## BiTe [F-43m, no. 216]
HSE12 results
remark: doubtful: it includes the strain energy of another functional's geometry
E − E_rocksalt: 320.0 meV/atom